Simulation summary

Task: estimate the VASP (PBEsol) result for 4H-SiC, doped with 10^19.6 cm⁻³ Al and 10^19.8 cm⁻³ Ge, grown at 1525 °C with anion share 1.
Answer: log10 hole carrier concentration (cm-3) 18.86, acceptor level E_A 0.160 eV and chemical-potential supersaturation -0.107 eV

Task: estimate the DFT (r2SCAN) result for orthorhombic YRe2BC [Cmcm].
Answer: magnetic moment per atom 0.00 μB/atom

Q: What does r2SCAN+rVV10 give for defect chalcopyrite MgGa2Se4(100) surface?
A: The ionisation energy I at the semilocal level is 6.92 eV and the semilocal EA is 4.32 eV.

Q: What does our DFT code (PBE-D3) give for HF with formic acid, 280 °C, 15000 Pa (remark: the pressure is the additive's, beside 1,000 Pa of HF)?
A: The nitride etch rate via the additive pathway normalized to the total nitride etch rate is 0.92, the E_TS (additive-assisted, on oxide) is 0.03 eV, the log10 etch rate (nitride, nm/min) is 0.75 and the common logarithm of the selectivity for the nitride is 3.72.

Task: estimate the DFT-PBE result for cubic LaY3(110) surface [Pm-3m].
Answer: specific surface energy 0.97 J m⁻²

Task: estimate the HSE06, with the vacuum from r2SCAN+rVV10 result for tetragonal CuGaSiSe4(100) surface [I-4].
Answer: ionisation potential at the HSE06 level 6.58 eV and EA (HSE06, most stable surface) 3.89 eV

Task: estimate the BEEF-vdW result for cubic CaTbAl4 [F-43m].
Answer: mass density 4.11 g cm⁻³ and total DOS at the Fermi energy 0.56 per eV per atom

Q: What does our DFT code (LDA) give for Sb-exposed Si(001) with incorporated As at Δμ_Sb = −0.65 eV?
A: The surface free energy γ_s is 1.14 J m⁻², the clearing threshold in Δμ is -0.909 eV, the separation from the nearest phase boundary is 0.26 eV and the energy of segregation is -1.14 eV.

Task: estimate the r2SCAN+rVV10 result for monoclinic Cs2Cu(SH)S [C2/m].
Answer: magnetic moment per atom 0.00 μB/atom

Q: What does DFT-PBEsol give for (H + I)/Ge(111) at coverages θ_H = 2/3 and θ_I = 1/3 (remark: counted from the hydrogen-terminated face)?
A: The change in surface stress (Δf) is -0.00901 N/m.

Task: estimate the DFT (r2SCAN) result for tetragonal KAlGe [P4/nmm].
Answer: magnetic moment per atom 0.00 μB/atom

Task: estimate the PET-OMat, on slabs that it relaxed and DFT didn't result for hexagonal Zr2Be2I [P-6m2] (face: (0 0 1)).
Answer: weighted surface energy of the Wulff shape (slabs relaxed by MLIP only) 0.64 J m⁻², surface area contribution of the main facet family to the equilibrium morphology (slabs optimised with an ML potential alone) 65 %, flatness of the equilibrium crystal shape from slabs relaxed only with a machine-learned interatomic potential 3.94, elongation of the equilibrium crystal shape from slabs relaxed only with a machine-learning interatomic potential 1, ECS sphericity from surface slabs optimised with an ML potential alone 0.70 and relative area of {001} on the equilibrium crystal shape (ECS), from slabs optimised with an ML interatomic potential alone 65 %

Task: estimate the VASP (PBEsol) result for a crystal of GaP grown under hydrogen at 10^0 bar, anion share 1 and a temperature of 800 °C, with magnesium doping of 10^18.5 per cm³.
Answer: log10 hole carrier concentration (cm-3) 18.41, acceptor level E_A 0.0392 eV, log₁₀ of the solute saturation concentration in cm⁻³ 17.59 and chemical-potential supersaturation 0.305 eV

Task: estimate the DFT-PBE result for cubic BaRh2 [Fd-3m].
Answer: computed electronic band gap 0.00 eV
When BaRh2 (Fd-3m) is measured, the band gap is 0 eV (C15, a metal, no gap).

Q: What does DFT (r2SCAN) give for monoclinic Hg(BF4)F [C2/c]?
A: The atomic volume is 14.9 Å³ per atom.

Q: What does r2SCAN+rVV10 give for triclinic CsNbO3 [P-1]?
A: The mass density is 4.64 g cm⁻³ and the atomisation energy per atom is 5.98 eV per atom.

Task: estimate the DFT (r2SCAN) result for hexagonal Bi2Si6O15 [P6_3/m].
Answer: magnetic moment per atom 0.00 μB/atom

Q: What does BEEF-vdW give for interstitial H in TiCoGa4Al [P4/mmm]?
A: The H binding energy (one added atom) is -0.98 eV, the volume occupied by a single inserted H atom is 3.3 Å³ and the Δμ_tot of the cell upon incorporation of a single H atom is 0.00 Bohr magnetons.

Q: What does hybrid DFT (HSE06) give for orthorhombic SnIF [Pnma]?
A: The computed direct band gap is 3.54 eV.

Q: What does DFT (r2SCAN) give for monoclinic Sm2Mo2C3 [C2/m] (remark: 4f moments left out)?
A: The magnetic moment per atom is 0.00 μB/atom.

Task: estimate the r2SCAN+rVV10 result for trigonal KCu5Te3 [P3m1].
Answer: mass density 6.33 g cm⁻³, atomisation energy per atom 3.38 eV per atom and total DOS at the Fermi energy 0.143 per eV per atom

Task: estimate the r2SCAN+rVV10 result for half-Heusler LuAuPb(100) surface (another cut).
Answer: specific surface energy 1.49 J m⁻²

Task: estimate the DFT-PBE result for monoclinic Ta3Nb2Sb4 [Cm].
Answer: atomic volume 21.4 Å³ per atom

Task: estimate the VASP (PBEsol) result for SnO, doped with 10^19.6 cm⁻³ Na, grown at 520 °C with anion share 1.
Answer: log10 hole carrier concentration (cm-3) 19.62, acceptor level E_A 0.0606 eV, log10 of the compensating charge concentration in cm⁻³ 13.86, log₁₀ of the solute saturation concentration in cm⁻³ 19.17 and chemical-potential supersaturation 0.0994 eV